| formula | space group | case | functional | remark | work function φ [eV] | lab value |
|---|---|---|---|---|---|---|
| In<sub>5</sub>PAs<sub>4</sub> (100) | I4/mmm, No. 139 | film 4.0 angstroms in thickness | r2SCAN+SOC | - | 4.7 | - |
| NiGeP3 | Cc | (010) surface, 5.3 Å film | HISS | - | 4.7 | - |
| La<sub>2</sub>Zr<sub>3</sub>Zn<sub>2</sub> (11-20) | R3m, No. 160 | film 12.7 angstroms in thickness | HSE06 | - | 3.4 | - |
| Mn<sub>4</sub>FePtNi<sub>4</sub> | - | (110)-oriented film, slab thickness of about 9 Å, indexed in the ordered cell, Mn atoms nearest the surface replaced with Co | HSE06 | - | 4.0 | - |
| MoVSeTe3 | C2/m | sheet, 4 layers | rVV10 | - | 5.0 | - |
| Zr<sub>3</sub>FeAl<sub>3</sub>Si<sub>2</sub> (10-10) | P-62m, No. 189 | film 17.1 angstroms in thickness | r2SCAN+rVV10 | - | 3.7 | - |
| YSi<sub>2</sub> (10-11) | P6/mmm, No. 191 | film 10.4 angstroms in thickness | HSE06 | - | 4.0 | YSi2 (phase not stated): work function 3.26 eV |
| Mn<sub>3</sub>Fe<sub>5</sub> (11-20) | R-3m, No. 166 | film 3.6 angstroms in thickness | r2SCAN | not the ground state; doubtful | 4.4 | - |